compound & space group & theory & result & experiment \\
\hline
Rb2TiI4F2 & C2/m & r2SCAN+rVV10 & mean net atomic charge of Rb from Bader analysis 0.85 e; mean net atomic charge of Ti from Bader analysis 2.06 e; mean net atomic charge of I from Bader analysis -0.59 e; mean net atomic charge of F from Bader analysis -0.71 e & - \\
langasite-type Ba3Ga3TaSi2O14 & - & r2SCAN meta-GGA & mean Bader basin volume V_Bader of Ba 24.0 Å^3; mean Bader basin volume V_Bader of Ga 8.4 Å^3; mean Bader basin volume V_Bader of Ta 8.9 Å^3; mean Bader basin volume V_Bader of Si 2.9 Å^3; mean Bader basin volume V_Bader of O 15.4 Å^3 & - \\
Cr2Pt9In & P4/mmm & r2SCAN meta-GGA & Fermi-level DOS projected onto Cr 3d orbitals (per eV per Cr atom) 1.12; Fermi-level DOS projected onto Pt 5d orbitals (per eV per Pt atom) 0.91; Fermi-level DOS projected onto In 5s orbitals (per eV per In atom) 0.042; Fermi-level DOS projected onto In 5p orbitals (per eV per In atom) 0.092 & - \\
LaMo6Te8 & R-3 & r2SCAN+rVV10 & E_form -0.51 eV atom⁻¹ & - \\
Sr2CrPd3As4 & P-4m2 & r2SCAN meta-GGA & per-atom electron population of the occupied As(4p) states 3.9; occupied As 4p band center relative to the Fermi level -3.45 eV & - \\
SiO2 & Cmcm & r2SCAN meta-GGA & energy above the ground-state hull 20 meV per atom; atomization energy per atom 6.45 eV atom⁻¹; mass density 1.83 g/cm3 & SiO2 (amorphous): density 2.27 g/cm³ (300 K); SiO2 (cristobalite): cohesive energy 1845 kJ/mol, or 6.3739 eV per atom \\
LaSbOSe2 & P4/nmm & r2SCAN+rVV10 & ε1 at 633 nm 0.22; imaginary part of the dielectric constant at a wavelength of 633 nm 10 & - \\
Na2CrTi2Se6 & P-1 & r2SCAN meta-GGA & average electron effective mass 2.00 m_0 & - \\
ZrSe2S & P21/m & HSE06 hybrid DFT & calculated bandgap 1.28 eV & - \\
RbGeB3O7 & Pna21 & r2SCAN meta-GGA & mean Bader basin volume V_Bader of Rb 27.4 Å^3; mean Bader basin volume V_Bader of Ge 7.5 Å^3; mean Bader basin volume V_Bader of B 1.4 Å^3; mean Bader basin volume V_Bader of O 16.3 Å^3 & - \\
BiInF4 & I41/amd & r2SCAN meta-GGA & In quadrupolar coupling constant CQ (absolute value) 30.2 MHz; highest-frequency In NQR line 5.04 MHz; principal EFG component Vzz at the F site 5.79 ×10²¹ V/m²; electric field gradient asymmetry η at the fluorine nucleus 0.32 & - \\
Ca2YFe4SbO12 & P-1 & r2SCAN+U & mean Bader basin volume V_Bader of Ca 11.5 Å^3; mean Bader basin volume V_Bader of Y 12.3 Å^3; mean Bader basin volume V_Bader of Fe 9.1 Å^3; mean Bader basin volume V_Bader of Sb 8.9 Å^3; mean Bader basin volume V_Bader of O 13.7 Å^3 & - \\
Ti4VSi3 & I4/mcm & r2SCAN meta-GGA & mean Bader basin volume V_Bader of Ti 11.0 Å^3; mean Bader basin volume V_Bader of V 11.7 Å^3; mean Bader basin volume V_Bader of Si 20.5 Å^3 & - \\
β-Lu2Si2O7 & - & r2SCAN meta-GGA & me* at 18° from a 0.47 m_0; electron effective mass at 18° from the normal to the ab plane 0.50 m_0; electron effective mass along the b axis 0.51 m_0 & - \\
BaP & Pbca & r2SCAN + SOC & spin splitting of the valence band 0.00 meV; valence-band spin-splitting coefficient α 0.00 eV Å; spin-orbit-induced spin splitting in the conduction band 0.00 meV; spin-splitting coefficient αCB 0.00 eV Å & - \\
K2CdNp3O12 & C2/m & r2SCAN shifted to the HSE06 gap & energy at which direct absorption first reaches 1 per micrometre 2.91 eV; calculated absorption onset relative to the band gap 0.00 eV; energy at which direct absorption first reaches 10 per micrometre 4.24 eV; coefficient of direct absorption for 589 nm light 0.00 per μm; theoretical maximum power conversion efficiency of a 0.5 μm thick solar cell from direct absorption 1.3 % & - \\